DFT results

a 5-layer stack of WS2 in AbA BcB CbC BcB AbA stacking, sites lettered from the bottom, anions in capitals by LDA (remark: not checked against measurements) => change in average atomic-site electrostatic potential from layer 1 to layer 2 (numbered from the bottom up) -66.2 mV, change in average atomic-site electrostatic potential from layer 2 to layer 3 (numbered from the bottom up) -1.0 mV, change in average atomic-site electrostatic potential from layer 3 to layer 4 (numbered from the bottom up) 1.0 mV, change in average atomic-site electrostatic potential from layer 4 to layer 5 (numbered from the bottom up) 66.2 mV
a 5-layer stack of WSe2 in AbA CaC AbA BcB CbC stacking, sites lettered from the bottom, anions in capitals by rev-vdW-DF2 with spin-orbit coupling (remark: not checked against measurements) => change in average atomic-site electrostatic potential from layer 1 to layer 2 (numbered from the bottom up) 59.7 mV, change in average atomic-site electrostatic potential from layer 2 to layer 3 (numbered from the bottom up) -51.2 mV, change in average atomic-site electrostatic potential from layer 3 to layer 4 (numbered from the bottom up) -52.3 mV, change in average atomic-site electrostatic potential from layer 4 to layer 5 (numbered from the bottom up) -10.7 mV
5-layer stack of MoS2 in AbA CaC BcB CaC AcA stacking, stacking notation starts at the bottom, capitals mark anions by optB86b-vdW (remark: not checked against measurements) => change in average atomic-site electrostatic potential from layer 1 to layer 2 (numbered from the bottom up) 66.7 mV, change in average atomic-site electrostatic potential from layer 2 to layer 3 (numbered from the bottom up) 58.5 mV, change in average atomic-site electrostatic potential from layer 3 to layer 4 (numbered from the bottom up) -58.5 mV, change in average atomic-site electrostatic potential from layer 4 to layer 5 (numbered from the bottom up) -9.2 mV
5-layer stack of BN in Ab Bc Ca Ac Ba stacking, stacking notation starts at the bottom, capitals mark anions by rev-vdW-DF2 (remark: not checked against measurements) => change in average atomic-site electrostatic potential from layer 1 to layer 2 (numbered from the bottom up) 162.8 mV, change in average atomic-site electrostatic potential from layer 2 to layer 3 (numbered from the bottom up) 141.0 mV, change in average atomic-site electrostatic potential from layer 3 to layer 4 (numbered from the bottom up) -1.5 mV, change in average atomic-site electrostatic potential from layer 4 to layer 5 (numbered from the bottom up) -160.8 mV